gas-phase reaction Zr(nPr)(OMe)3 → ZrH(OMe)3 + propene; transition-state theory on CCSD(T)//PBE0-D3(BJ) (remark: not checked against measurements); log10 of the first-order rate coefficient at the high-pressure limit, in s⁻¹, at 200 °C -1.8; log10 of the first-order rate coefficient at the high-pressure limit, in s⁻¹, at 300 °C 0.8; log10 of the first-order rate coefficient at the high-pressure limit, in s⁻¹, at 400 °C 2.7
monolayer PtSe2 on monolayer HfS2 (parallel, AbC AbC → AbC BcA sliding), stacking listed bottom to top, anions in uppercase, layers strained to a common in-plane lattice constant; rev-vdW-DF2 (remark: not checked against measurements; sensitive to the choice of valence shells); interlayer binding energy (in AbC AbC stacking) 19.14 meV/Å²; sliding barrier (out of AbC AbC stacking) 25.73 meV per unit cell; sliding barrier per area (out of AbC AbC stacking) 2.214 meV/Å²; sliding barrier (out of AbC BcA stacking) 8.04 meV per unit cell; peak interlayer shear stress (out of AbC AbC stacking) 473 MPa
the first intermediate in the aqueous cleavage of the Si-N bond of SiH-NH at a corner of the cage Si4(NH)6, whose other corners bear H (a cluster model of silicon nitride) by F⁻, 3 further explicit waters, etchant at 1 mol/L, associative path; at this point: adduct; ωB97M-V/SMD//B3LYP-D4; Wiberg bond order (WBO) of the silicon–nitrogen bond to the leaving group 0.69; IAO partial charge of the central Si 1.48 e; leaving-nitrogen IAO charge -1.16 e; Wiberg bond order of the new Si–F bond 0.39
trisilylamine adsorbed on α-cristobalite SiO2(101) with 4.9 single silanols per nm², adsorbed without dissociation, 0.61/nm²; rev-vdW-DF2//r²SCAN+rVV10 (remark: the same calculation in r2SCAN+rVV10 missed its lab check); binding energy to the surface (negative if bound) -0.44 eV
gas-phase reaction TaF5(AsH3) → TaF5 + AsH3; PBE0-D3(BJ) (remark: not checked against measurements); DH_298 (bond dissociation enthalpy) 41.3 kJ/mol; reaction entropy change at 298 K, 1 bar 146 J/(mol K)
the gas-phase ion-pair formation e⁻ + CoF(OH) → Co(OH)⁺ + F⁻ + e⁻; CCSD(T)//ωB97X-D3(BJ) (remark: not checked against measurements); thermodynamic threshold (T = 0 K) 10.09 eV
decomposition of adsorbed MoO(HCl)N to adsorbed MoON and HCl over the Mo/N-terminated (001) surface of β-Mo2N; r²SCAN+rVV10//rev-vdW-DF2 (remark: this method puts whole depositions too far uphill); energy of reaction with all species adsorbed separately 0.05 eV
HCOO adsorbed on Mo(110) precovered with 10.7 F per nm², 1.12 nm² cell; rev-vdW-DF2 (remark: the layer rearranges into a higher form than its reference, and a lower one may exist; the layer has a lower arrangement that the search missed); closest O(ads)–Mo(surf) contact 2.11 Å; closest C(ads)–Mo(surf) contact 2.35 Å; O–C bond distance in the adsorbate 1.36 Å; C–H bond distance in the adsorbate 1.10 Å
reaction between Al(CH3)2Cl and Co(tmeda)Cl2 giving Al(CH3)2Cl2 and Co(tmeda)Cl on the Al/Co-terminated (110) facet of CoAl (all species adsorbed), tmeda: tetramethylethylenediamine; harmonic transition-state theory on RPBE//rev-vdW-DF2 (remark: may include the slab's own magnetism; close to its periodic image, so may depend on the cell's size; only an estimate, as no saddle converged; further bonds break past the saddle); log10 of the forward rate constant in s⁻¹ at 200 °C, per site at unit coverages -1.7; log10 of the forward rate constant in s⁻¹ at 300 °C, per site at unit coverages 0.5; log10 of the forward rate constant in s⁻¹ at 400 °C, per site at unit coverages 2.0
amorphous InGaZnO_x (In/Ga/Zn molar ratio 5/1/6), O atom (bonded to 2 In and 2 Zn; 3.65 Å from the defect) at interstitial H (charge +1; as a hydroxyl; nearest metals Zn at 2.5 Å, In at 2.6 Å, In at 2.7 Å, In at 3.1 Å and Ga at 3.2 Å); DFT (r2SCAN) (remark: not checked against measurements; a learned potential made the glass; without the cell's charged background, about 0.2 eV higher per unit of positive charge; with the core hole its sign may differ); O 1s binding energy shift without final-state effects, relative to the O average in the defect-free film -0.04 eV; initial-state ΔBE(O 1s) vs. the same atom without the defect 0.08 eV
the aqueous equilibrium [TaO(OH)3(H2O)2] + Cl⁻ + H⁺ ⇌ [TaCl(OH)4(H2O)] + H2O; r²SCAN-D4/SMD//B3LYP-D4 with 12 explicit outer waters (remark: not checked against measurements, and ωB97M-V/SMD's mean absolute error on binding constants is 1.8 log units); log Keq at 25 °C -0.6
polar o-Hf0.5Zr0.5O2 co-doped on the cation sublattice with In (12.5%) and Nb (12.5%), stress-free, single Hf12Zr12In4Nb4O64 special quasirandom structure, collective polarization reversal through the Pbcm intermediate with oxygen crossing the cation planes; DFT (r2SCAN) (remark: not checked against measurements); polarization reversal barrier 143.5 meV per formula unit; energy of the switched state relative to the initial state, with the dopant sites unchanged 2.9 meV per formula unit; half of the polarisation reversal 2P_s along the c-axis 69.9 μC cm⁻²
CCCH2O* + O* → CCCHO* + OH* on Cu(111); r²SCAN+rVV10//rev-vdW-DF2 (remark: not checked against measurements); energy of reaction with all species adsorbed separately -0.25 eV
bare TiN(100) slab, reaction RuCp2 → C10H9Ru* + H* (by C-H scission, with the H going to the surface's N; RuCp2 = bis(cyclopentadienyl)ruthenium) at a full inhibitor layer of trimethoxy(propyl)silane (bound by Si(nPr)(OMe)3 → SiC5H13O2* + CH3O*; 1.7 per nm²), 1.78 nm² periodic slab, gas held at 10 Pa; transition-state theory on optB88-vdW//r²SCAN+rVV10 (remark: not checked against measurements; the product can fall back, so it assumes a further step that takes 1 s; with estimated vibrations); log10(r_net / s⁻¹) per site at 150 °C, competing reactions neglected -26.8; log10(r_net / s⁻¹) per site at 250 °C, competing reactions neglected -24.0; log10(r_net / s⁻¹) per site at 350 °C, competing reactions neglected -22.1
rutile O2Sn (#136), gallium substitutional on tin (Ga(Sn)), charge 0, spin 1/2, about C2v symmetry, nucleus: Ga with 6 O at 1.90 to 2.20 Å, part of the defect, 2.2 Å from the atom with the most spin; r²SCAN on HSE06 geometries (remark: the isotropic part lacks core polarization; in a test radical the isotropic part was over 25% off the all-electron value); gallium-69 contact hyperfine constant -34.1 MHz; ⁶⁹Ga anisotropic hyperfine parameter b (A∥ = a + 2b) 0.34 MHz
L12 Al3Sc, antimony substitutional on scandium (Sb(Sc)); DFT (r2SCAN) (remark: not checked against measurements); principal value of the isotropic elastic dipole tensor, P (positive = expansive) 6.0 eV
W–CH2 bond cleavage in adsorbed W(CH2), giving W* + CH2*, on W(110); r²SCAN+rVV10//rev-vdW-DF2 (remark: the same calculation in rev-vdW-DF2 missed its lab check); activation energy from the adsorbed reactant 0.20 eV
monoclinic HfO2 (#14), tungsten substitutional on hafnium (W(Hf)), net magnetization 0 μB (q = +2), 1 μB (q = +1); HISS + one-dimensional multiphonon theory with HSE06 coupling (remark: other routes probably dominate; such values missed their lab check badly, and real capture can be far faster); electron trapping cross-section at 300 K, direct multiphonon mechanism, trap charge +2 before capture 1.1e-24 cm²
ligand-exchange pathway from TaCl5 + Al(C2H5)3 to Ta(C2H5)Cl4 + Al(C2H5)2Cl in the gas phase; PBE0-D3(BJ)//ωB97X-D3(BJ) (remark: not checked against measurements); reaction enthalpy ΔHr (298 K) -55.0 kJ/mol
tricarbonyl(2,3-dimethylbutadiene)ruthenium adsorbed on β-Si3N4(0001) with 6.0 NH2 and 6.0 NH per nm², adsorbed without dissociation, 0.67/nm²; r²SCAN+rVV10; adsorbate charge state from Bader charge analysis (net charge, electron gain negative) -0.02 e; vacuum energy level shift on adsorption 0.19 eV
Si (P63/mmc), slip by 1/3[2-1-10] on (0001), in the shuffle set; LDA on r²SCAN geometries (remark: not checked against measurements); unstable stacking fault energy γ_usf with relaxation only normal to the slip plane 1659 mJ/m²
Y-doped polar orthorhombic HfO2 (Pca2₁) with Y on 6.25% of cation sites and charge-compensating vacancies on 1.56% of O sites, (111) film, -3% biaxial strain, one Hf30Y2O63 SQS; r²SCAN+rVV10; cell volume divided by the number of cation sites 32.39 Å^3; mean polar off-site displacement of the anion sublattice from fluorite 0.282 Å; half the trace of the in-plane stress tensor (tensile positive) -13.1 GPa
Ru_4 cluster adsorbed on a freestanding MoS2 monolayer with a top-side S vacancy concentration of 1/16; r²SCAN+rVV10 (remark: this method missed its lab check; reactions weren't searched for, so a lower one may exist); ΔE (surface-bond-breaking vs lowest-energy intact configuration) -1.16 eV
antiparallel PtS2/HfS2 heterobilayer with AbC BaC stacking (PtS2 on top), stacking listed bottom to top, anions in uppercase, layers strained to a common in-plane lattice constant; rev-vdW-DF2 (remark: not checked against measurements); electrostatic potential of the top vacuum region relative to the bottom one -201.6 mV; in-plane rigid-layer mode frequency 14.4 1/cm; rigid-layer breathing mode frequency 29.3 1/cm